First-principles data

| Compound | Symmetry | Theory | Result |
|---|---|---|---|
| SnAs2Se4 | R-3m | r2SCAN+rVV10 | field gradient Vzz (Sn) -1.12 ×10²¹ V/m²; field gradient's asymmetry (Sn) 0.00; field gradient Vzz (As) -1.63 ×10²¹ V/m²; field gradient's asymmetry (As) 0.00; quadrupole coupling size (As) 12.2 MHz; highest NQR line (As) 6.11 MHz |
| RbTl(SO4)2 | R32 | r2SCAN meta-GGA | field gradient Vzz (Rb) 4.33 ×10²¹ V/m²; field gradient's asymmetry (Rb) 0.00; quadrupole coupling size (Rb) 14.0 MHz; highest NQR line (Rb) 6.99 MHz; field gradient Vzz (Tl) -11.6 ×10²¹ V/m²; field gradient's asymmetry (Tl) 0.00 |
| Mg(NO3)2 | Pa-3 | r2SCAN meta-GGA | field gradient Vzz (Mg) -0.193 ×10²¹ V/m²; field gradient's asymmetry (Mg) 0.00; quadrupole coupling size (Mg) 0.931 MHz; highest NQR line (Mg) 0.279 MHz; field gradient Vzz (N) -0.76 ×10²¹ V/m²; field gradient's asymmetry (N) 0.00 |
| BaCa4Au5 | P4/mmm | r2SCAN meta-GGA | field gradient Vzz (Ba) -10.8 ×10²¹ V/m²; field gradient's asymmetry (Ba) 0.00; quadrupole coupling size (Ba) 61.7 MHz; highest NQR line (Ba) 30.8 MHz |
| yttrium copper gallium germanide Y2Cu4GaGe3 | P-4m2 | r2SCAN meta-GGA | field gradient Vzz (Y) 3.72 ×10²¹ V/m²; field gradient's asymmetry (Y) 0.47; field gradient Vzz (Ga) -7.84 ×10²¹ V/m²; field gradient's asymmetry (Ga) 0.00; quadrupole coupling size (Ga) 32.4 MHz; highest NQR line (Ga) 16.2 MHz |
| Y5SeS4 | C2/m | r2SCAN meta-GGA | field gradient Vzz (Se) 1.32 ×10²¹ V/m²; field gradient's asymmetry (Se) 0.04 |
| BaNi3Sn2 | P63/mmc | r2SCAN meta-GGA | field gradient Vzz (Ba) -7.35 ×10²¹ V/m²; field gradient's asymmetry (Ba) 0.00; quadrupole coupling size (Ba) 41.9 MHz; highest NQR line (Ba) 21.0 MHz; field gradient Vzz (Sn) -2.23 ×10²¹ V/m²; field gradient's asymmetry (Sn) 0.00 |
| Ca3CdBr6Cl2 | C2/m | r2SCAN+rVV10 | field gradient Vzz (Cd) -1.84 ×10²¹ V/m²; field gradient's asymmetry (Cd) 0.79; field gradient Vzz (Cl) -4.85 ×10²¹ V/m²; field gradient's asymmetry (Cl) 0.64; quadrupole coupling size (Cl) 9.58 MHz; highest NQR line (Cl) 5.11 MHz |
| thallium manganese telluride Tl2Mn3Te6 | C2/m | r2SCAN+rVV10 | field gradient Vzz (Tl) -8.26 ×10²¹ V/m²; field gradient's asymmetry (Tl) 0.08 |
| lanthanum zinc germanide La2ZnGe2 | C2/m | r2SCAN meta-GGA | field gradient Vzz (Zn) 3.45 ×10²¹ V/m²; field gradient's asymmetry (Zn) 0.60; quadrupole coupling size (Zn) 10.2 MHz; highest NQR line (Zn) 2.88 MHz |
| calcium gold zinc germanide Ca2Au4Zn3Ge | P-4m2 | r2SCAN meta-GGA | field gradient Vzz (Ca) 0.90 ×10²¹ V/m²; field gradient's asymmetry (Ca) 0.65; quadrupole coupling size (Ca) 0.889 MHz; highest NQR line (Ca) 0.182 MHz; field gradient Vzz (Ge) -3.39 ×10²¹ V/m²; field gradient's asymmetry (Ge) 0.00 |
| Al9CrO12(BO3)2 | P1 | r2SCAN+U | field gradient Vzz (Cr) -2.68 ×10²¹ V/m²; field gradient's asymmetry (Cr) 0.31; quadrupole coupling size (Cr) 9.73 MHz; highest NQR line (Cr) 4.94 MHz |
| Ni-Mn-Al compound Ni2MnAl | P4/mmm | r2SCAN meta-GGA | field gradient Vzz (Ni) 2.77 ×10²¹ V/m²; field gradient's asymmetry (Ni) 0.00; quadrupole coupling size (Ni) 10.9 MHz; highest NQR line (Ni) 5.43 MHz; field gradient Vzz (Mn) -2.27 ×10²¹ V/m²; field gradient's asymmetry (Mn) 0.00 |
| Rb2KSbSe4 | I-42m | r2SCAN+rVV10 | field gradient Vzz (Se) 47.9 ×10²¹ V/m²; field gradient's asymmetry (Se) 0.00 |
| potassium lanthanum osmium iodide K2La6OsI12 | P2_1/c | r2SCAN+rVV10 | field gradient Vzz (K) -0.92 ×10²¹ V/m²; field gradient's asymmetry (K) 0.59; quadrupole coupling size (K) 1.35 MHz; highest NQR line (K) 0.712 MHz |
| CuSeS | P2_13 | r2SCAN meta-GGA | field gradient Vzz (Cu) 0.53 ×10²¹ V/m²; field gradient's asymmetry (Cu) 0.00; quadrupole coupling size (Cu) 2.84 MHz; highest NQR line (Cu) 1.42 MHz; field gradient Vzz (Se) 41.9 ×10²¹ V/m²; field gradient's asymmetry (Se) 0.00 |